Relaxed structures from a DFT study of interstitial Pt at the 90° Shockley partial in Si (Fd-3m)

They can include metastable forms and reference structures, such as a clean host or a free molecule. Learned potentials proposed many of the starting structures, and made any amorphous part.

The defect in the dipole's cell (PtSi576, charge -1, net moment 1 μB), relaxed in r2SCAN:
577
Lattice="18.8433 -18.9121 -0.0004 21.0148 18.9121 -0.0003 0 0 15.3992" pbc="T T T"
Si 16.46 -12.995 0.038
Si 23.09 -12.983 0.043
Si 18.673 -12.206 0.035
Si 25.26 -12.142 0.038
Si 11.927 -9.87 0.024
Si 7.476 -6.667 0.046
Si 9.705 -5.796 0.043
Si 30.747 3.28 0.035
Si 30.721 5.735 0.026
Si 32.946 6.638 0.035
Si 26.254 9.05 -0.001
Si 28.496 9.844 0.027
Si 15.174 12.173 0.026
Si 21.758 12.21 0.031
Si 17.35 13 0.031
Si 23.973 12.998 0.042
Si 21.017 -16.148 0.093
Si 16.563 -15.354 0.075
Si 9.695 -3.378 0.065
Si 31.807 -2.878 0.052
Si 5.074 -2.749 0.102
Si 35.37 2.751 0.078
Si 8.647 2.903 0.128
Si 4.347 3.575 0.097
Si 17.261 15.351 0.075
Si 23.878 15.358 0.082
Si 19.435 16.162 0.083
Si 31.559 -0.564 0.216
Si 37.98 -0.39 0.167
Si 2.495 0.406 0.18
Si 35.731 0.399 0.206
Si 4.749 -0.392 0.252
Si 27.368 0.485 0.43
Si 9.091 0.624 0.528
Si 11.356 0.633 1.426
Si 15.727 -0.397 1.696
Si 19.876 -3.553 1.842
Si 26.435 -3.56 1.847
Si 13.142 -3.479 1.824
Si 28.646 -2.834 1.832
Si 15.44 -2.744 1.824
Si 22.104 -2.749 1.843
Si 28.943 -0.511 1.788
Si 22.287 -0.395 1.828
Si 17.985 0.393 1.766
Si 24.506 0.403 1.802
Si 18.273 2.742 1.822
Si 24.942 2.74 1.843
Si 11.773 2.915 1.785
Si 20.508 3.547 1.839
Si 27.241 3.488 1.845
Si 13.986 3.602 1.806
Si 14.05 5.942 1.844
Si 15.29 -9.85 1.924
Si 21.948 -9.84 1.921
Si 28.521 -9.781 1.868
Si 17.52 -9.063 1.916
Si 10.813 -9.039 1.95
Si 24.144 -9.028 1.914
Si 30.733 -6.759 1.858
Si 17.548 -6.7 1.879
Si 24.162 -6.684 1.88
Si 32.914 -5.957 1.946
Si 13.08 -5.861 1.877
Si 19.777 -5.91 1.876
Si 26.367 -5.902 1.861
Si 20.626 5.907 1.871
Si 27.328 5.869 1.9
Si 29.599 6.599 1.94
Si 16.257 6.705 1.867
Si 22.86 6.698 1.882
Si 9.687 6.813 1.862
Si 16.282 9.049 1.903
Si 29.613 9.01 1.947
Si 22.898 9.061 1.916
Si 11.902 9.833 1.863
Si 25.13 9.845 1.927
Si 18.479 9.853 1.913
Si 17.704 -16.143 2.009
Si 19.9 -15.348 2.01
Si 13.09 -13.038 1.967
Si 19.791 -12.993 1.966
Si 15.315 -12.221 1.957
Si 21.988 -12.194 1.962
Si 10.825 -6.632 1.954
Si 6.322 -5.893 1.975
Si 32.857 -3.621 1.996
Si 6.251 -3.519 2.013
Si 34.999 -2.756 2.003
Si 8.469 -2.651 2.025
Si 31.963 2.63 2.002
Si 5.444 2.772 2.032
Si 34.183 3.501 1.997
Si 7.569 3.67 2.039
Si 7.51 6.003 1.968
Si 18.446 12.207 1.951
Si 25.109 12.216 1.96
Si 20.645 13.003 1.961
Si 20.545 15.359 2.002
Si 22.742 16.153 2.014
Si 1.429 -0.398 2.099
Si 34.621 -0.412 2.138
Si 39.039 0.41 2.088
Si 5.815 0.424 2.2
Si 32.314 0.279 2.253
Si 8.092 -0.311 2.386
Si 12.366 -0.305 3.421
Si 14.656 0.407 3.598
Si 27.862 0.352 3.63
Si 12.021 -2.649 3.741
Si 19.023 -0.402 3.718
Si 25.617 -0.387 3.698
Si 14.988 2.751 3.723
Si 10.772 3.767 3.735
Si 18.636 -9.846 3.846
Si 25.225 -9.819 3.842
Si 14.163 -9.059 3.845
Si 20.849 -9.051 3.841
Si 27.42 -9.041 3.798
Si 14.19 -6.677 3.808
Si 20.875 -6.694 3.805
Si 27.42 -6.722 3.785
Si 29.639 -6.048 3.783
Si 16.442 -5.909 3.799
Si 23.087 -5.889 3.801
Si 29.638 -3.748 3.751
Si 16.536 -3.545 3.759
Si 23.178 -3.536 3.771
Si 18.793 -2.757 3.765
Si 25.392 -2.737 3.761
Si 21.254 0.412 3.75
Si 28.358 2.67 3.775
Si 21.581 2.759 3.769
Si 17.211 3.537 3.75
Si 23.845 3.548 3.77
Si 17.321 5.894 3.786
Si 23.962 5.91 3.807
Si 10.779 6.073 3.774
Si 19.536 6.697 3.8
Si 26.216 6.685 3.822
Si 12.996 6.753 3.772
Si 12.999 9.075 3.789
Si 19.572 9.056 3.833
Si 15.197 9.846 3.827
Si 21.787 9.849 3.844
Si 21.016 -16.151 3.942
Si 16.562 -15.354 3.927
Si 16.457 -12.995 3.887
Si 23.087 -12.989 3.893
Si 18.671 -12.205 3.884
Si 25.257 -12.151 3.888
Si 11.925 -9.865 3.874
Si 7.478 -6.668 3.893
Si 9.706 -5.796 3.891
Si 9.696 -3.378 3.914
Si 31.763 -2.873 3.938
Si 5.077 -2.75 3.949
Si 35.367 2.75 3.931
Si 30.714 3.352 3.893
Si 4.347 3.571 3.947
Si 30.711 5.772 3.882
Si 32.943 6.645 3.886
Si 26.25 9.06 3.853
Si 28.496 9.843 3.873
Si 15.167 12.182 3.864
Si 21.759 12.209 3.879
Si 17.345 13.004 3.877
Si 23.974 12.997 3.89
Si 17.249 15.356 3.921
Si 23.881 15.357 3.929
Si 19.427 16.161 3.93
Si 37.952 -0.394 4.008
Si 2.502 0.405 4.027
Si 35.688 0.394 4.049
Si 8.648 2.904 3.976
Si 4.754 -0.392 4.101
Si 31.266 -0.596 4.264
Si 9.093 0.625 4.376
Si 11.355 0.634 5.274
Si 29.029 -0.596 5.361
Si 15.716 -0.396 5.557
Si 17.968 0.396 5.635
Si 24.587 0.415 5.633
Si 11.771 2.917 5.635
Si 28.521 -9.788 5.72
Si 30.738 -6.78 5.715
Si 17.552 -6.696 5.729
Si 24.162 -6.688 5.729
Si 13.08 -5.86 5.728
Si 19.784 -5.903 5.727
Si 26.367 -5.915 5.708
Si 26.427 -3.577 5.681
Si 13.14 -3.478 5.676
Si 19.884 -3.544 5.694
Si 28.645 -2.89 5.658
Si 15.437 -2.744 5.678
Si 22.116 -2.736 5.694
Si 22.347 -0.383 5.661
Si 18.268 2.744 5.677
Si 24.947 2.757 5.694
Si 27.252 3.502 5.7
Si 13.983 3.604 5.655
Si 20.504 3.551 5.696
Si 14.048 5.944 5.693
Si 20.624 5.91 5.724
Si 27.325 5.875 5.745
Si 16.256 6.705 5.712
Si 22.858 6.701 5.735
Si 9.687 6.808 5.713
Si 16.282 9.048 5.743
Si 11.905 9.817 5.718
Si 13.09 -13.028 5.816
Si 19.791 -12.993 5.815
Si 15.317 -12.217 5.807
Si 21.987 -12.195 5.811
Si 15.292 -9.846 5.774
Si 21.948 -9.841 5.77
Si 17.523 -9.059 5.767
Si 10.813 -9.035 5.801
Si 24.143 -9.032 5.763
Si 10.824 -6.63 5.806
Si 32.917 -5.971 5.796
Si 6.323 -5.893 5.824
Si 32.855 -3.638 5.848
Si 31.952 2.647 5.849
Si 34.179 3.511 5.842
Si 7.51 6 5.819
Si 29.594 6.617 5.8
Si 29.609 9.022 5.802
Si 22.897 9.063 5.767
Si 18.479 9.854 5.759
Si 25.128 9.852 5.78
Si 18.447 12.207 5.794
Si 25.109 12.22 5.811
Si 20.645 13.002 5.807
Si 20.548 15.358 5.844
Si 17.707 -16.143 5.856
Si 19.902 -15.348 5.858
Si 6.253 -3.519 5.861
Si 34.992 -2.761 5.854
Si 8.47 -2.651 5.874
Si 1.429 -0.4 5.938
Si 39.038 0.409 5.919
Si 5.446 2.771 5.881
Si 7.571 3.668 5.889
Si 22.744 16.152 5.859
Si 34.613 -0.415 5.993
Si 5.822 0.424 6.047
Si 32.312 0.298 6.14
Si 8.096 -0.311 6.234
Si 12.356 -0.303 7.274
Si 28.038 0.314 7.344
Si 25.736 -0.387 7.493
Si 14.642 0.41 7.451
Si 27.424 -9.038 7.649
Si 27.426 -6.719 7.635
Si 29.646 -6.043 7.632
Si 16.447 -5.905 7.65
Si 23.097 -5.881 7.65
Si 29.651 -3.74 7.601
Si 16.541 -3.541 7.609
Si 23.199 -3.525 7.617
Si 18.8 -2.752 7.615
Si 25.422 -2.732 7.6
Si 12.017 -2.648 7.591
Si 19.053 -0.399 7.565
Si 21.303 0.411 7.59
Si 28.389 2.661 7.606
Si 14.982 2.755 7.574
Si 21.593 2.762 7.617
Si 17.204 3.543 7.601
Si 23.856 3.553 7.625
Si 10.771 3.765 7.587
Si 17.317 5.899 7.636
Si 10.778 6.071 7.627
Si 12.996 6.749 7.626
Si 19.532 6.701 7.65
Si 13.001 9.07 7.646
Si 16.462 -12.99 7.736
Si 23.089 -12.987 7.742
Si 18.676 -12.201 7.733
Si 25.259 -12.15 7.738
Si 11.929 -9.857 7.725
Si 18.64 -9.841 7.696
Si 25.228 -9.816 7.692
Si 14.167 -9.054 7.695
Si 20.854 -9.046 7.691
Si 7.476 -6.663 7.746
Si 14.194 -6.672 7.658
Si 20.883 -6.687 7.655
Si 9.704 -5.794 7.743
Si 30.732 3.371 7.749
Si 30.718 5.787 7.736
Si 23.963 5.915 7.658
Si 26.217 6.687 7.671
Si 32.951 6.656 7.738
Si 19.571 9.058 7.681
Si 26.251 9.063 7.702
Si 15.203 9.831 7.672
Si 21.786 9.851 7.694
Si 28.495 9.85 7.727
Si 15.178 12.161 7.706
Si 21.76 12.21 7.727
Si 17.351 12.999 7.724
Si 23.974 12.999 7.74
Si 21.022 -16.15 7.788
Si 16.565 -15.35 7.771
Si 9.694 -3.377 7.765
Si 31.786 -2.888 7.795
Si 5.078 -2.751 7.797
Si 37.974 -0.393 7.843
Si 35.369 2.755 7.776
Si 8.646 2.903 7.828
Si 4.351 3.573 7.795
Si 17.261 15.351 7.764
Si 23.882 15.358 7.777
Si 19.437 16.159 7.773
Si 4.759 -0.393 7.944
Si 2.51 0.406 7.863
Si 35.719 0.4 7.877
Si 31.338 -0.606 8.163
Si 9.087 0.624 8.229
Si 11.349 0.634 9.129
Si 29.085 -0.593 9.178
Si 15.717 -0.395 9.399
Si 26.448 -3.566 9.529
Si 13.14 -3.477 9.525
Si 19.898 -3.538 9.541
Si 28.669 -2.879 9.509
Si 15.436 -2.742 9.525
Si 22.135 -2.73 9.539
Si 22.417 -0.381 9.493
Si 17.971 0.398 9.47
Si 24.693 0.407 9.456
Si 18.268 2.746 9.522
Si 24.972 2.755 9.539
Si 11.77 2.916 9.487
Si 27.274 3.494 9.54
Si 13.982 3.605 9.509
Si 20.503 3.553 9.539
Si 14.048 5.944 9.548
Si 15.297 -9.84 9.624
Si 21.953 -9.836 9.62
Si 28.522 -9.784 9.573
Si 17.528 -9.053 9.616
Si 24.148 -9.025 9.613
Si 30.74 -6.769 9.571
Si 17.559 -6.691 9.579
Si 24.171 -6.68 9.578
Si 32.935 -6.001 9.635
Si 13.08 -5.858 9.578
Si 19.792 -5.897 9.576
Si 26.377 -5.906 9.558
Si 20.622 5.912 9.572
Si 27.335 5.869 9.585
Si 16.256 6.706 9.565
Si 22.856 6.703 9.585
Si 9.687 6.811 9.565
Si 16.282 9.048 9.598
Si 22.896 9.065 9.617
Si 11.904 9.826 9.571
Si 18.48 9.851 9.61
Si 25.128 9.851 9.63
Si 18.451 12.203 9.643
Si 17.716 -16.139 9.699
Si 19.909 -15.344 9.704
Si 13.1 -13.02 9.667
Si 19.796 -12.988 9.664
Si 15.326 -12.21 9.657
Si 21.992 -12.191 9.661
Si 10.814 -9.033 9.652
Si 10.825 -6.628 9.656
Si 6.321 -5.891 9.677
Si 32.896 -3.68 9.679
Si 6.25 -3.518 9.713
Si 35.017 -2.768 9.697
Si 8.468 -2.651 9.726
Si 39.072 0.416 9.748
Si 31.976 2.654 9.701
Si 5.444 2.772 9.732
Si 34.197 3.522 9.693
Si 7.569 3.669 9.74
Si 7.51 6.001 9.67
Si 29.599 6.621 9.653
Si 29.61 9.025 9.653
Si 25.107 12.22 9.662
Si 20.648 13 9.656
Si 20.553 15.355 9.692
Si 22.748 16.152 9.706
Si 1.449 -0.397 9.776
Si 34.69 -0.413 9.824
Si 5.812 0.423 9.9
Si 32.429 0.318 9.969
Si 8.088 -0.311 10.088
Si 12.36 -0.304 11.123
Si 28.124 0.325 11.198
Si 14.649 0.408 11.299
Si 25.437 -2.724 11.448
Si 12.018 -2.649 11.442
Si 19.053 -0.4 11.393
Si 25.805 -0.389 11.352
Si 21.303 0.408 11.401
Si 14.986 2.752 11.424
Si 10.77 3.767 11.438
Si 18.645 -9.837 11.546
Si 25.231 -9.81 11.543
Si 14.169 -9.053 11.545
Si 20.859 -9.041 11.54
Si 27.426 -9.028 11.501
Si 14.194 -6.672 11.506
Si 20.89 -6.683 11.504
Si 27.433 -6.706 11.489
Si 29.649 -6.013 11.487
Si 16.446 -5.904 11.497
Si 23.105 -5.874 11.499
Si 29.671 -3.703 11.467
Si 16.541 -3.541 11.454
Si 23.211 -3.519 11.465
Si 18.8 -2.753 11.457
Si 28.403 2.668 11.45
Si 21.59 2.759 11.457
Si 17.208 3.542 11.451
Si 23.852 3.546 11.461
Si 17.318 5.899 11.488
Si 23.965 5.91 11.503
Si 10.778 6.073 11.478
Si 19.534 6.7 11.501
Si 26.222 6.677 11.515
Si 12.995 6.756 11.478
Si 12.999 9.079 11.5
Si 19.571 9.058 11.534
Si 26.252 9.056 11.549
Si 15.203 9.833 11.528
Si 21.786 9.851 11.546
Si 21.017 -16.149 11.64
Si 16.582 -15.343 11.617
Si 16.47 -12.985 11.586
Si 23.089 -12.985 11.593
Si 18.682 -12.196 11.583
Si 25.26 -12.146 11.589
Si 11.931 -9.858 11.575
Si 7.476 -6.665 11.597
Si 9.704 -5.795 11.593
Si 9.693 -3.377 11.615
Si 31.844 -2.931 11.609
Si 35.394 2.761 11.62
Si 30.745 3.366 11.602
Si 4.347 3.574 11.646
Si 30.726 5.781 11.584
Si 32.955 6.656 11.589
Si 28.495 9.846 11.579
Si 15.181 12.163 11.565
Si 21.758 12.211 11.58
Si 17.357 12.993 11.572
Si 23.973 12.999 11.592
Si 17.273 15.341 11.612
Si 23.879 15.359 11.63
Si 19.446 16.158 11.621
Si 5.074 -2.749 11.65
Si 38.032 -0.389 11.673
Si 2.495 0.405 11.724
Si 35.811 0.415 11.689
Si 8.646 2.904 11.678
Si 4.748 -0.391 11.8
Si 31.504 -0.645 11.915
Si 9.087 0.624 12.079
Si 29.373 -0.478 12.974
Si 11.351 0.633 12.977
Si 15.726 -0.397 13.246
Si 24.627 0.415 13.245
Si 22.375 -0.384 13.316
Si 17.984 0.394 13.313
Si 11.771 2.915 13.336
Si 28.523 -9.779 13.423
Si 17.556 -6.692 13.427
Si 24.184 -6.663 13.428
Si 30.736 -6.748 13.426
Si 13.08 -5.861 13.427
Si 19.787 -5.901 13.422
Si 26.393 -5.867 13.409
Si 13.141 -3.478 13.374
Si 19.89 -3.541 13.386
Si 26.492 -3.515 13.375
Si 15.439 -2.744 13.373
Si 22.125 -2.737 13.381
Si 28.706 -2.743 13.352
Si 18.274 2.744 13.371
Si 24.947 2.754 13.384
Si 20.51 3.548 13.388
Si 27.241 3.48 13.366
Si 13.984 3.603 13.356
Si 14.049 5.943 13.396
Si 20.626 5.908 13.421
Si 27.33 5.856 13.433
Si 16.256 6.707 13.417
Si 22.861 6.698 13.433
Si 9.687 6.815 13.415
Si 11.902 9.841 13.424
Si 13.108 -13.021 13.515
Si 19.796 -12.988 13.515
Si 15.329 -12.208 13.506
Si 21.992 -12.187 13.511
Si 15.298 -9.84 13.473
Si 21.957 -9.831 13.47
Si 17.527 -9.054 13.465
Si 10.813 -9.039 13.502
Si 24.154 -9.012 13.462
Si 10.825 -6.632 13.506
Si 32.936 -5.988 13.496
Si 6.321 -5.892 13.526
Si 32.899 -3.667 13.54
Si 35.033 -2.773 13.542
Si 32.007 2.624 13.528
Si 34.208 3.523 13.531
Si 7.511 6.004 13.52
Si 29.598 6.602 13.503
Si 29.61 9.012 13.503
Si 16.282 9.051 13.453
Si 22.898 9.061 13.466
Si 25.13 9.846 13.479
Si 18.48 9.854 13.463
Si 18.448 12.207 13.5
Si 25.108 12.216 13.512
Si 20.645 13.004 13.51
Si 20.548 15.36 13.549
Si 17.709 -16.14 13.556
Si 19.904 -15.345 13.558
Si 6.249 -3.518 13.564
Si 8.467 -2.65 13.576
Si 1.43 -0.397 13.644
Si 34.82 -0.413 13.626
Si 39.042 0.412 13.628
Si 5.443 2.773 13.582
Si 7.569 3.671 13.59
Si 22.743 16.154 13.562
Si 32.606 0.314 13.716
Si 5.812 0.424 13.751
Si 8.089 -0.311 13.937
Si 12.364 -0.305 14.971
Si 14.654 0.407 15.145
Pt 29.558 0.558 15.074
Si 25.414 -0.48 15.228
Si 19.056 -0.403 15.244
Si 27.427 -9.019 15.348
Si 27.433 -6.694 15.336
Si 29.641 -5.976 15.336
Si 16.445 -5.908 15.347
Si 23.075 -5.908 15.349
Si 29.643 -3.655 15.302
Si 23.159 -3.565 15.316
Si 16.541 -3.544 15.304
Si 18.8 -2.755 15.307
Si 25.376 -2.81 15.303
Si 12.02 -2.649 15.29
Si 21.305 0.405 15.259
Si 28.33 2.676 15.29
Si 14.989 2.751 15.272
Si 21.593 2.755 15.311
Si 17.211 3.54 15.299
Si 23.853 3.544 15.319
Si 10.771 3.766 15.286
Si 17.32 5.896 15.337
Si 10.779 6.072 15.326
Si 19.536 6.698 15.35
Si 12.996 6.752 15.324
Si 13 9.074 15.343
Si 18.634 -9.849 15.396
Si 25.232 -9.806 15.392
Si 14.165 -9.059 15.394
Si 20.846 -9.057 15.39
Si 14.192 -6.677 15.356
Si 20.867 -6.705 15.353
Si 23.967 5.907 15.354
Si 26.224 6.67 15.368
Si 19.571 9.057 15.384
Si 15.201 9.84 15.383
Si 21.787 9.85 15.395
